Simulation summary

We ran Boltzmann equation in PET-OMat, on a structure that the potential relaxed and DFT didn't on orthorhombic MgFeF5 in Amm2, No. 38 (temperature: 300) and found that its share of the lattice thermal conductivity that is tunnelling between modes at 300 K by the Boltzmann equation in a learned potential is 18.58 %, its share of the heat-carrying phonons' scattering that is by four-phonon collisions at 300 K by the Boltzmann equation in a learned potential is 18.0 %, its free path beyond which half of the heat is carried at 300 K by the Boltzmann equation in a learned potential is 2.4 nm, its lattice thermal conductivity along a at 300 K by the Boltzmann equation in a learned potential is 5.62 W/(m K), its lattice thermal conductivity along b at 300 K by the Boltzmann equation in a learned potential is 2.53 W/(m K) and its lattice thermal conductivity along c at 300 K by the Boltzmann equation in a learned potential is 1.37 W/(m K). We ran HSE06 on monoclinic LiAg2SbO4 in P2/m, No. 10 and found that its formation energy is -1.1 eV per atom. When tetragonal Be6Al6C3Se5S4 in P-4m2, No. 115 is calculated with r2SCAN, the formation energy is -0.8 eV per atom. When orthorhombic WRu2 in Cmcm, No. 63 is calculated with r2SCAN, the bulk modulus is 328 GPa.